Simulation summary

* hydroxylated monoclinic ZrO2(-111), with 4.5 bridging OH per nm², reaction O-[C5H13O2Si]* + Ru(EtCp)2 → O-Ru(EtCp)* + [C5H13O2Si]EtCp* (Ru(EtCp)2 = bis(ethylcyclopentadienyl)ruthenium) at a full inhibitor layer of trimethoxy(propyl)silane (bound by Si(nPr)(OMe)3 + H* → SiC5H13O2* + CH4O; 2.3 per nm²), less one molecule per cell,, 1.33 nm² cell: optB88-vdW//r²SCAN+rVV10 (remark: not checked against measurements) ΔETS (vs. separated reactants) 2.36 eV, reaction barrier from the adsorbed state 3.81 eV, energy of the adsorbed products relative to the separated reactants 2.21 eV
* bare Cu(111) vs. a-HfO2 (6.7 OH/nm²), initial uptake of tetrakis(tert-butoxo)hafnium with no inhibitor, P_prec = 10 Pa: transition-state theory on optB88-vdW//r²SCAN+rVV10 (no better than guessing on published processes) (remark: r2SCAN+rVV10 missed its lab check on sticking probabilities; first steps on ideal surfaces, not a film's selectivity; one patch of a glass that a learned potential made; this approach missed its lab check on selectivity) log10 uptake rate on Cu(111) minus log10 uptake rate on HfO2 at 150 °C -0.5
* gas-phase reaction BHEt2 → BHEt + Et: a collision-limit estimate on PBE0-D3(BJ) (remark: not checked against measurements) maximum possible log10 k∞ at 200 °C, k∞ in s⁻¹ -24.9, maximum possible log10 k∞ at 300 °C, k∞ in s⁻¹ -17.0, maximum possible log10 k∞ at 400 °C, k∞ in s⁻¹ -11.5
* neutral Ge–O bond hydrolysis in Ge(OH)2F–OGe(OH)3 (GeO2 cluster model) in water, model with 3 extra explicit waters, reacting associatively in pure water: r²SCAN-D4/SMD//B3LYP-D4 (remark: this method missed its lab check) Gibbs free energy barrier at 25 °C (largest rise from the reactants or any preceding minimum) 20.5 kJ mol⁻¹, log10 of the per-bond transition state theory rate in s⁻¹ at 25 °C in pure H2O 9.2
* α-cristobalite SiO2(101) with 4.9 single Si-OH groups per nm², reaction O-SiH(NMe2)2* + H2O → O-SiH(NMe2)(OH)* + HNMe2 (co-reactant's ligand exchange; following O-H* + SiH(NMe2)3 → O-SiH(NMe2)2* + HNMe2; the grafted Si is bonded to one O of the surface), A = 1.63 nm² per surface cell: r²SCAN+rVV10 change in activation energy on including ZPE, with the adsorbed state as the initial state -0.04 eV, change in the transition-state energy on including ZPE, versus separated reactants 0.09 eV, zero-point energy correction to the adsorption energy before reaction 0.13 eV
* F_O in a-InGaZnO4 (cooling rate 3 K/ps), charge: +1, species: fluoride, F neighbors: Ga 1.89 Å, Zn 2.00 Å: r²SCAN (remark: a learned potential made the glass) highest local vibrational mode frequency of the defect (harmonic, frozen host) 452 cm⁻¹, Bader charge of that F -0.79 e
* ordered Hf0.5Zr0.5O2 (space group Cmmm), Al_Hf center: r²SCAN number of singly occupied orbitals in the +2 charge state 1, number of singly occupied orbitals in the +1 charge state 0.0, number of singly occupied orbitals in the 0 charge state 1, number of singly occupied orbitals in the -1 charge state 0.0
* gaseous ZrCp(NH2)⁻, doublet, anion of: amido(cyclopentadienyl)zirconium: ωB97X-D3(BJ) (remark: a ground state's spin is unsure) zero-point energy 2.880 eV
* gaseous SnHEt, name: ethylhydridotin: ωB97X-D3(BJ) zero-point energy 1.896 eV
* bare Ru(0001) slab, reaction Hf(NMe2)4 → C8H23HfN4* + H* (by C-H scission; Hf(NMe2)4 = tetrakis(dimethylamido)hafnium) at a full inhibitor layer of CF3COOH (bound by CF3COOH → C2O2F3* + ½ H2; 6.3 per nm²), surface cell area 1.57 nm², p = 10 Pa: transition-state theory on optB88-vdW//r²SCAN+rVV10 (remark: not checked against measurements; a higher saddle may lie on the way; other bonds change too; the inhibitors move aside, over an unknown barrier; with estimated vibrations) log10(k_rev/s⁻¹) at 250 °C -2.1, log10 of the reaction probability at 250 °C -32.3
* reaction Ta(N(CH3)2)(NH2)* → Ta(N(CH3)2)* + NH2* on N-terminated ε-TaN(10-11): RPBE//rev-vdW-DF2 (remark: this method puts whole depositions too far uphill) ΔE of reaction with adsorbates at infinite separation -0.40 eV
* amorphous indium gallium zinc oxide with an atomic ratio of In:Ga:Zn = 1:1:2, Zn atom (bonded to 5 O at 2.01 to 2.18 Å), non-defective cell, melt-quench realization 6: r²SCAN (remark: such values missed their lab check; a learned potential made the glass) ⁶⁷Zn quadrupole coupling C_Q (eQV_zz/h) -9.7 MHz, asymmetry ηQ of the quadrupole coupling tensor 0.73
* AlCl3 adsorbed on Ge(100)-(2×1), with one SH and one H on each dimer, and every SH on the same side of the row, coverage 0.78 per nm², intact: r²SCAN+rVV10 (remark: not checked against measurements; counts from the monomer, though the vapour can be largely dimers) adsorbate binding energy Eb (more negative = stronger binding) -1.34 eV
* the gas-phase ion-pair formation e⁻ + Mo(CF3)F5 → Mo(CF3)F4⁺ (rearranged) + F⁻ + e⁻: B2GP-PLYP-D3(BJ)//ωB97X-D3(BJ) (remark: not checked against measurements) thermochemical threshold Eth(0 K) 9.38 eV
* (100) face of copper with one fluorine atom incorporated substitutionally in its first atomic layer, F does not stay on-site when relaxed: r²SCAN+rVV10 on rescaled rev-vdW-DF2 geometries (remark: the same calculation in rev-vdW-DF2 missed its lab check on pure metals) ΔE for host + HF(g) → host with F replacing one Cu + ½ H2(g) + Cu(s) -0.25 eV, E_segr from a like site at 5.4 Å depth to this site (negative if exothermic) -2.13 eV
* MgCo6Ge6 (space group P6/mmm), r2SCAN structure: r²SCAN with spin–orbit coupling ρλ along the a axis at constant λ 55.8 ×10⁻¹⁶ Ω m², resistivity–mean free path product for transport along c, constant-λ approximation 6.89 ×10⁻¹⁶ Ω m², resistivity times electron mean free path (same λ for all states, from the directional mean of the conductivity) 16.6 ×10⁻¹⁶ Ω m²
* splitting of chemisorbed Mo(CH2CHCCH2) into a molybdenum adatom and adsorbed CH2CHCCH2 on Mo(110): optB88-vdW//rev-vdW-DF2 (remark: the same calculation in rev-vdW-DF2 missed its lab check; a bond is so stretched that an adsorbate may be little more than its pieces) Ea from the adsorbed reactant 0.22 eV
* AlMe3 adsorbed on a free monolayer of h-BN, 0.74 intact molecules per nm²: RPBE-D3//r²SCAN+rVV10 (remark: not checked against measurements; counts from the monomer, though the vapour can be largely dimers) adsorbate binding energy Eb (more negative = stronger binding) -0.48 eV
* bare C54-phase TiSi2(001), C atom (in C3H9Pt; bonded to 3 H and Pt, and to Ti of the surface; one of 2 alike) of reacted Pt(MeCp)Me3 (split into C3H9Pt (on Si and Ti) and C6H7 (on Ti)), coverage 0.64 × 10¹⁴ cm⁻²: PBEsol ΔSCF on r²SCAN+rVV10 geometries (remark: not checked against measurements; the thin slab distorts; the surface is metastable, as it has a lower form; other products may be lower) C 1s binding energy shift relative to C bonded to 3 H and Pt in gas-phase MeCpPtMe3, with the work function of the adsorbate-free surface added -1.11 eV
* an O dangling bond (backed by two Al) with added H near the interface of amorphous Al2O3 on monolayer WSe2, 1.5 Å into the amorphous Al2O3 from interface 1: HISS (remark: one site in one model; a lower structure may be missing; not checked against measurements) binding energy (positive if bound) relative to a free H atom (Fermi level at the VBM of monolayer WSe2) 3.73 eV, binding energy (positive if bound) relative to a free H atom (Fermi level at mid-gap of monolayer WSe2) 2.82 eV, binding energy (positive if bound) relative to a free H atom (Fermi level at the CBM of monolayer WSe2) 1.91 eV
* gas-phase dissociative electron attachment e⁻ + Si(OMe)2(OEt) → Si(OMe)2 + OEt⁻: PBE0-D3(BJ)//ωB97X-D3(BJ) (remark: not checked against measurements) thermochemical threshold Eth(0 K) 1.28 eV
* wurtzite BeO (space group P63mc), vacancy of Be next to a vacancy of O, in its lowest form at each charge: HSE (remark: not checked against measurements) variation in defect formation energy with Fermi level at the top of the valence band, charge state -2, isotropic volume change of -1.5% 43 meV, variation in defect formation energy with Fermi level at the top of the valence band, charge state -2, isotropic volume change of +1.5% -56 meV, strain-induced shift in formation energy under -2% in-plane biaxial strain on (001), q = -2, EF = E_VBM -16 meV, strain-induced shift in formation energy under +2% in-plane biaxial strain on (001), q = -2, EF = E_VBM -341 meV, change in defect formation energy at -1% strain under uniaxial stress along [100] for charge state -2, most favorable orientation, Fermi level at the VBM 16 meV, change in defect formation energy at +1% strain under uniaxial stress along [100] for charge state -2, most favorable orientation, Fermi level at the VBM -61 meV
* amorphous TiO2 surface bearing 4.1 OH groups per nm², reaction [C6H6N]* + TiCl4 → Cl* + [C6H6N]TiCl3 at a full inhibitor layer of aniline (bound by aniline + OH* → C6H6N* + H2O; 2.7 per nm²), A = 1.46 nm² per cell: optB88-vdW//r²SCAN+rVV10 (remark: not checked against measurements; in the adsorbed product the ligand only bridges to the surface; one patch of a glass that a learned potential made) energy of the adsorbed products relative to the separated reactants -1.20 eV
* one P atom on free-standing pristine monolayer h-BN: HSE06-D3(BJ) on r²SCAN+rVV10 geometries (remark: barely checked against measurements) E_bind at the global-minimum site (free-atom reference, bound states positive) 0.16 eV